DFT results

Y3Ni2Zn3 (P-62m) was studied in r2SCAN meta-GGA, where its density equals 6.187 g cm⁻³, its mean nearest-neighbour (NN) spacing equals 2.757 Å, its unit cell dimension a equals 6.964 Å, its c-axis length equals 3.708 Å and its average Zn-site bond length (10 nearest neighbors) equals 2.968 Å.
MnPtPdNi5 (P4/mmm) was studied in DFT (PBEsol), where its density equals 11.43 g cm⁻³, its mean nearest-neighbour (NN) spacing equals 2.496 Å, its unit cell dimension a equals 3.676 Å, its c-axis length equals 6.984 Å and its average Mn-site bond length (12 nearest neighbors) equals 2.508 Å.
TaV4Mo (Cmmm) was studied in r2SCAN meta-GGA, where its density equals 9.164 g cm⁻³, its mean nearest-neighbour (NN) spacing equals 2.556 Å, its unit cell dimension a equals 4.386 Å, its b lattice parameter equals 12.89 Å, its c-axis length equals 3.082 Å and its average Ta-site bond length (14 nearest neighbors) equals 2.880 Å.
LiTaI6 (C2/m) was studied in HSE06+D3, where its density equals 5.125 g cm⁻³, its mean nearest-neighbour (NN) spacing equals 2.751 Å, its unit cell dimension a equals 7.304 Å, its b lattice parameter equals 12.64 Å, its c-axis length equals 7.263 Å and its cell angle beta (conventional cell) equals 113.4 °.
Within DFT (PBEsol), LiAgPb2S3 (Cm) is found to have a density of 6.504 g cm⁻³, a mean nearest-neighbour (NN) spacing of 2.523 Å, a unit cell dimension a of 13.03 Å, a b lattice parameter of 4.169 Å, a c-axis length of 6.634 Å and a cell angle beta (conventional cell) of 117.6 °.
Within r2SCAN+rVV10, ZrSnPtS6 (P-31c) is found to have a density of 4.947 g cm⁻³, a mean nearest-neighbour (NN) spacing of 2.447 Å, a unit cell dimension a of 6.227 Å, a c-axis length of 11.94 Å and an average Zr-site bond length (6 nearest neighbors) of 2.587 Å.
Sc3Ni2Ag3 (P-62m) was studied in r2SCAN meta-GGA, where its density equals 6.916 g cm⁻³, its mean nearest-neighbour (NN) spacing equals 2.701 Å, its unit cell dimension a equals 7.060 Å, its c-axis length equals 3.203 Å and its average Ni-site bond length (9 nearest neighbors) equals 2.695 Å.
Within DFT (PBEsol), AgIn2LaBi2 (P-3m1) is found to have a density of 9.255 g cm⁻³, a mean nearest-neighbour (NN) spacing of 3.161 Å, a unit cell dimension a of 5.221 Å, a c-axis length of 6.797 Å and an average In-site bond length (7 nearest neighbors) of 3.214 Å.